First-principles data

When B2O3 (amorphous) is measured, the shear modulus is 6.4 GPa (solid-like (unrelaxed) modulus of the glass) and the Young's modulus is 17 GPa. We ran r²SCAN+rVV10 on alpha-B2O3 in P3_121 and found that its shear modulus is 58 GPa and its Young's modulus is 131 GPa.

We ran r²SCAN on Ni3CuBe2Si2 in P-4m2 and found that its shear modulus is 72 GPa and its Young's modulus is 194 GPa.

We ran r²SCAN on CaCu3Si4O12 in Im-3 and found that its shear modulus is 186 GPa and its Young's modulus is 456 GPa.

When Ti2TaB6 in P6/mmm is calculated with GGA-PBE, the shear modulus is 242.9 GPa and the Young's modulus is 560 GPa.

We ran r²SCAN on Pd4AuHg2Sn in P4/mmm and found that its shear modulus is 29 GPa and its Young's modulus is 82 GPa.

When RbVO3 in Pbcm is calculated with r²SCAN+rVV10, the shear modulus is 15.8 GPa and the Young's modulus is 41.1 GPa.

When GdMg2Ag in Fm-3m is calculated with r²SCAN, the shear modulus is 21 GPa and the Young's modulus is 55 GPa.

When RbKPtC2 in P2_1/m is calculated with r²SCAN+rVV10, the shear modulus is 19 GPa and the Young's modulus is 51 GPa.

When Ti5B4N3 in P-3m1 is calculated with GGA-PBE, the shear modulus is 199.3 GPa and the Young's modulus is 477 GPa.

We ran r²SCAN on Li2Hf2As3 in R-3m and found that its shear modulus is 54 GPa and its Young's modulus is 132 GPa.

When NaCaVO4 in Cmcm is calculated with r²SCAN, the shear modulus is 38 GPa and the Young's modulus is 97 GPa.

When Tl2Sb2S in R-3m is calculated with r²SCAN+rVV10, the shear modulus is 11.9 GPa and the Young's modulus is 29.8 GPa.

When TiBeSi in P6_3/mmc is calculated with GGA-PBE, the shear modulus is 104 GPa and the Young's modulus is 249 GPa.

We ran r²SCAN on CeCo3B2 in P6/mmm and found that its shear modulus is 125.1 GPa and its Young's modulus is 311 GPa.

We ran r²SCAN on CaCrO4 in I4_1/amd and found that its shear modulus is 31.2 GPa and its Young's modulus is 83 GPa.

We ran r²SCAN on Heusler MgPd2Sb and found that its shear modulus is 31 GPa and its Young's modulus is 85 GPa.

When WRe in Pm-3m is calculated with r²SCAN, the shear modulus is 154 GPa and the Young's modulus is 403 GPa.

We ran r²SCAN on Li2YbO2 in P-3m1 and found that its shear modulus is 77.1 GPa and its Young's modulus is 185 GPa.

We ran r²SCAN+rVV10 on RbC8 in Fddd and found that its shear modulus is 75 GPa and its Young's modulus is 183 GPa.

We ran r²SCAN+rVV10 on TlCu4Br5 in P-4m2 and found that its shear modulus is 10 GPa and its Young's modulus is 29 GPa.

We ran GGA-PBE on gamma-P3N5 in Imm2 and found that its shear modulus is 111 GPa and its Young's modulus is 258 GPa.

When NaO in Cmce is calculated with GGA-PBE, the shear modulus is 24 GPa and the Young's modulus is 61 GPa.

When TiCuAl in P6_3/mmc is calculated with r²SCAN, the shear modulus is 80 GPa and the Young's modulus is 199 GPa.

When Eu2GaGe3 in P-3m1 is calculated with r²SCAN, the shear modulus is 41 GPa and the Young's modulus is 100 GPa.

When Mg3BeB5 in P-62m is calculated with GGA-PBE, the shear modulus is 94 GPa and the Young's modulus is 225 GPa.

We ran r²SCAN on WNiSi in Cmcm and found that its shear modulus is 156 GPa and its Young's modulus is 398 GPa.

When TiFe4P12 in Im-3 is calculated with r²SCAN, the shear modulus is 118 GPa and the Young's modulus is 283 GPa.

When GdRh2Si2 in I4/mmm is calculated with r²SCAN, the shear modulus is 99 GPa and the Young's modulus is 248 GPa.

We ran GGA-PBE on ReCo in Pmma and found that its shear modulus is 161 GPa and its Young's modulus is 414 GPa.

When TiMnFe in Cmcm is calculated with r²SCAN, the shear modulus is 81 GPa and the Young's modulus is 199 GPa.

We ran r²SCAN on BaAgGe in P-6m2 and found that its shear modulus is 17 GPa and its Young's modulus is 46 GPa.

We ran r²SCAN on IrB2 in P6_3/mmc and found that its shear modulus is 108 GPa and its Young's modulus is 289 GPa.